compound, space group, functional, result
CrPd14Au, P4/mmm, DFT-r2SCAN, states at the Fermi level 1.39 per eV per atom
AlZnCu5, Cmcm, DFT-r2SCAN, states at the Fermi level per eV per atom of its element (Cu 3d) 0.088; states at the Fermi level per eV per atom of its element (Zn 3d) 0.008; states at the Fermi level per eV per atom of its element (Al 3p) 0.45
EuSbO2I, Cmcm, DFT-r2SCAN, mean Bader charge (Eu) 1.58 e; mean Bader charge (Sb) 1.85 e; mean Bader charge (O) -1.35 e; mean Bader charge (I) -0.75 e
Cu2AgF8, I222, DFT-r2SCAN, "electrons per atom (filled shells, Ag 4d) 9.3; band centre from the valence band top (filled shells, Ag 4d) -1.84 eV; electrons per atom (filled shells, Cu 3d) 8.8; band centre from the valence band top (filled shells, Cu 3d) -2.38 eV; electrons per atom (filled shells, F 2p) 5.6; band centre from the valence band top (filled shells, F 2p) -2.65 eV"
V5Cr4Co, P4/mmm, DFT-r2SCAN, permittivity at 633 nm (ε1) 17; permittivity at 633 nm (ε2) 29
Bi4SnLa2, I4/mmm, r2SCAN+rVV10, states at the Fermi level 0.59 per eV per atom
C4H6K2MoO11, P21, DFT-HSE06, calculated band gap 4.53 eV
GaIrTi6, Pm-3, DFT-r2SCAN, site moments (Ti) 0.44 μB; site moments (Ir) -0.09 μB; site moments (Ga) -0.04 μB
Mn4ZrP2, P4_2/mnm, DFT-r2SCAN, resistivity times mean free path along worst axis 28.9 ×10⁻¹⁶ Ω m²
Cs3KZn2H8, P-3m1, DFT-HSE06, calculated band gap 4.74 eV
Cd2AgCs3F9, P-3m1, DFT-HSE06, calculated band gap 1.13 eV
NiMg2SbO6, P2_1/m, r2SCAN+U, elastic constant (C44) 56.3 GPa; elastic constant (C55) 74.1 GPa; elastic constant (C66) 74.1 GPa; elastic constant (C15) 23.3 GPa; elastic constant (C25) -7.7 GPa; elastic constant (C35) 25.3 GPa
CuAg3Na3F8, C2/m, DFT-HSE06, sizes of the largest moments within atomic spheres (Cu) 0.82 μB
VTaB3, Cmcm, DFT-r2SCAN, unscreened plasma energy of free electrons 4.87 eV; least unscreened plasma energy over polarisations 4.35 eV; plasmonic quality −ε1/ε2 at 633 nm 0.15; sunlight absorbed by an opaque piece 37 %; daylight through a 10 nm film 22 %; mean interband ε2 from 800 to 2500 nm 49
Cu2Ni5Ta, I4/mmm, DFT-r2SCAN, states at the Fermi level per eV per atom of its element (Ta 5d) 0.43; states at the Fermi level per eV per atom of its element (Ni 3d) 0.45; states at the Fermi level per eV per atom of its element (Cu 3d) 0.20
AlGd2SiI2, P3m1, r2SCAN+rVV10, plasma frequency 2.88 eV; rms Fermi velocity 6.22 ×10⁵ m/s; resistivity times mean free path 38.8 ×10⁻¹⁶ Ω m²; lowest plasma frequency 0.32 eV; highest plasma frequency 3.52 eV; resistivity times mean free path along best axis 26.0 ×10⁻¹⁶ Ω m²